Calculated properties

crystal	case	method	remark	result
ligand substitution [Hf(OH)2(H2O)6]²⁺ + NH2OH ⇄ [Hf(NH2O)(OH)(H2O)5]²⁺ + 2 H2O in aqueous medium	ligand, in any protonation state: hydroxylamine	ωB97M-V/C-PCM//B3LYP-D4 with no outer waters	not checked against measurements, and ωB97M-V/SMD's mean absolute error on binding constants is 8.1 log units	decimal logarithm of the equilibrium constant K at 25 °C 5.7
[Ta(C2H3O2)(OH)4(H2O)](aq) + C2H4O2 ⇌ [Ta(C2H3O2)2(OH)3](aq) + 2 H2O	ligand, in any protonation state: acetate	PBE0-D3(BJ)/SMD//B3LYP-D4 with 12 explicit outer waters	not checked against measurements, and ωB97M-V/SMD's mean absolute error on binding constants is 1.8 log units	decimal logarithm of the equilibrium constant K at 25 °C -2.5
[Hf(OH)2(H2O)6]^2+ + NH3 <=> [Hf(NH3)(OH)2(H2O)5]^2+ + H2O (aqueous)	-	DLPNO-CCSD(T)/CBS//B3LYP-D4 plus ωB97M-V/SMD solvation with no outer waters	not checked against measurements, and ωB97M-V/SMD's mean absolute error on binding constants is 8.1 log units	decimal logarithm of the equilibrium constant K at 25 °C 3.0
aqueous equilibrium [SiO(OH)3]⁻ + C2H4O2 ⇌ [Si(C2H3O2)(OH)4]⁻	ligand, in any protonation state: acetate	ωB97M-V/SMD//B3LYP-D4 with no outer waters	not checked against measurements, and ωB97M-V/SMD's mean absolute error on binding constants is 8.1 log units	decimal logarithm of the equilibrium constant K at 25 °C 1.0; standard-state reaction Gibbs free energy (25 °C) -5.4 kJ/mol
ligand exchange [Mo(OH)4(H2O)2] + Cl⁻ + H⁺ ⇌ [MoCl(OH)3(H2O)2] + H2O in water	-	LC-ωPBE-D3(BJ)/SMD//B3LYP-D4 with no outer waters and a literature proton hydration energy	not checked against measurements, and ωB97M-V/SMD's mean absolute error on binding constants is 8.1 log units	decimal logarithm of the equilibrium constant K at 25 °C 15.5
ligand exchange [Sb(OH)3] + Cl⁻ + H⁺ ⇌ [SbCl(OH)2] + H2O in water	-	DLPNO-CCSD(T)/CBS//B3LYP-D4 plus ωB97M-V/SMD solvation with no outer waters and a literature proton hydration energy	not checked against measurements, and ωB97M-V/SMD's mean absolute error on binding constants is 8.1 log units	decimal logarithm of the equilibrium constant K at 25 °C 8.1
aqueous equilibrium [TiCl(OH)(H2O)4]²⁺ + Cl⁻ + H⁺ ⇌ [TiCl2(H2O)4]²⁺ + H2O	-	PBE0-D3(BJ)/SMD//B3LYP-D4 with no outer waters and a literature proton hydration energy	not checked against measurements, and ωB97M-V/SMD's mean absolute error on binding constants is 8.1 log units	decimal logarithm of the equilibrium constant K at 25 °C -2.7
the aqueous equilibrium [TiF3(OH)(H2O)2] + HF ⇌ [TiF4(H2O)2] + H2O	-	ωB97M-V/SMD//B3LYP-D4 with no outer waters	not checked against measurements, and ωB97M-V/SMD's mean absolute error on binding constants is 8.1 log units	decimal logarithm of the equilibrium constant K at 25 °C 7.1; standard-state reaction Gibbs free energy (25 °C) -40.6 kJ/mol
the aqueous equilibrium [VOF3(H2O)2] + HF ⇌ [VOF3(HF)(H2O)] + H2O	-	DLPNO-CCSD(T)/CBS//B3LYP-D4 plus ωB97M-V/SMD solvation with no outer waters	not checked against measurements, and ωB97M-V/SMD's mean absolute error on binding constants is 8.1 log units	decimal logarithm of the equilibrium constant K at 25 °C -4.2
[TaO(OH)3(H2O)2](aq) + C4H7NO4 ⇌ [Ta(C4H5NO4)(OH)3](aq) + 3 H2O	ligand, in any protonation state: L-aspartate	PBE0-D3(BJ)/SMD//B3LYP-D4 with no outer waters	not checked against measurements, and ωB97M-V/SMD's mean absolute error on binding constants is 8.1 log units	decimal logarithm of the equilibrium constant K at 25 °C 9.5
complexation of aqueous [RuF(OH)3(H2O)2] by HF to form [RuF2(OH)2(H2O)2] with loss of H2O	-	PBE0-D3(BJ)/SMD//B3LYP-D4 with 12 explicit outer waters	not checked against measurements, and ωB97M-V/SMD's mean absolute error on binding constants is 1.8 log units	decimal logarithm of the equilibrium constant K at 25 °C 0.8
the aqueous equilibrium [SbF2(OH)4]⁻ + HF ⇌ [SbF3(OH)3]⁻ + H2O	-	ωB97M-V/C-PCM//B3LYP-D4 with no outer waters	not checked against measurements, and ωB97M-V/SMD's mean absolute error on binding constants is 8.1 log units	decimal logarithm of the equilibrium constant K at 25 °C 6.7
aqueous conversion of [WOF6]²⁻ to [WF7(OH)]²⁻ by uptake of one neutral HF molecule	-	ωB97M-V/C-PCM//B3LYP-D4 with no outer waters	not checked against measurements, and ωB97M-V/SMD's mean absolute error on binding constants is 8.1 log units	decimal logarithm of the equilibrium constant K at 25 °C -16.4
complexation of aqueous [CrO2(OH)2] by HF to form [CrO2F(OH)] with loss of H2O	-	DLPNO-CCSD(T)/CBS//B3LYP-D4 plus ωB97M-V/SMD solvation with no outer waters	not checked against measurements, and ωB97M-V/SMD's mean absolute error on binding constants is 8.1 log units; a large T1 diagnostic	decimal logarithm of the equilibrium constant K at 25 °C 1.0
[SiO2(OH)2]²⁻ + C2H4O2 ⇌ [SiO2(C2H3O2)(OH)]²⁻ + H2O in water	ligand, in any protonation state: acetate	ωB97M-V/C-PCM//B3LYP-D4 with no outer waters	not checked against measurements, and ωB97M-V/SMD's mean absolute error on binding constants is 8.1 log units	decimal logarithm of the equilibrium constant K at 25 °C 1.2
equilibrium in water between reactants [WO(O2)2(OH)(H2O)]⁻ + H2O2 and products [WO(HO2)(O2)2(H2O)]⁻ + H2O	ligand, in any protonation state: peroxide	ωB97M-V/SMD//B3LYP-D4 with no outer waters	not checked against measurements, and ωB97M-V/SMD's mean absolute error on binding constants is 8.1 log units; a structure keeps a stray imaginary mode	decimal logarithm of the equilibrium constant K at 25 °C -1.2; standard-state reaction Gibbs free energy (25 °C) 7.1 kJ/mol